a 4-layer stack of MoSe2 in AbA BaB AcA CaC stacking, sites lettered from the bottom, anions in capitals; HSE06-D3(BJ) on r²SCAN+rVV10 geometries (remark: not checked against measurements); ΔV (top vacuum − bottom vacuum): -47.8 mV; perpendicular 2D polarization P⊥ (positive from bottom to top): -0.423 pC/m
antiparallel SnS2/HfS2 heterobilayer with AbC AcB stacking (SnS2 on top), site letters run upward, cations lowercase and anions uppercase, layers constrained to equal in-plane lattice constants; rev-vdW-DF2 (remark: not checked against measurements); ΔV (top vacuum − bottom vacuum): 5.8 mV; interlayer shear phonon frequency with the layers treated as rigid: 17.3 1/cm; rigid-layer LBM frequency: 33.1 1/cm
bilayer of WSSe (S-W-Se from the bottom) in AbA AbA stacking, stacking listed bottom to top, anions in uppercase; HSE06-D3(BJ) on r²SCAN+rVV10 geometries (remark: not checked against measurements); ΔV (top vacuum − bottom vacuum): 1464.6 mV
bilayer of WSSe (S-W-Se from the bottom) on MoSSe (Se-Mo-S from the bottom) midway between AbA BcB and AbA CaC stacking, site letters run upward, cations lowercase and anions uppercase, layers constrained to equal in-plane lattice constants; optB86b-vdW (remark: not checked against measurements); ΔV (top vacuum − bottom vacuum): 12.9 mV